Computed values

compound & space group & system & theory & remark & ΔHf (EF = E_VBM + Eg/2) [eV] \\
\hline
CuGaOS & P21/c & point defect F(S), growth conditions most conducive to defect formation & r2SCAN with HSE06 band edges & - & 1.15 \\
BaO3Sn2 & C2/c & point defect O(i), growth conditions most conducive to defect formation & r2SCAN with HSE06 band edges & further charges may be stable & 0.99 \\
Ag2ZnSnTe4 & I-4 & Ag on Zn's site, in the growth that favours it most & r2SCAN+rVV10 with HSE06 band edges & - & 0.21 \\
cubic gallium arsenide & - & point defect Na(i), growth conditions most conducive to defect formation & r2SCAN with HSE06 band edges & - & 1.21 \\
MgSb2Sr2 & Cmc21 & point defect Al(Mg), growth conditions most conducive to defect formation & r2SCAN+rVV10 with HSE06 band edges & - & 0.25 \\
Al7GaO12 & R-3 & point defect Cl(O), Wyckoff site 18f, x = 0.0, y = 0.16, z = 0.25, optimal growth conditions for forming this defect & r2SCAN with HSE06 band edges & - & 4.07 \\
GeMg2Se4 & Pnma & point defect Ge(i), growth conditions most conducive to defect formation & r2SCAN with HSE06 band edges & further charges may be stable & 2.02 \\
Bi2WO4(TeO3)2 & C2/c & Bi vacancy, in the growth that favours it most & r2SCAN+rVV10 with HSE06 band edges & further charges may be stable & 2.05 \\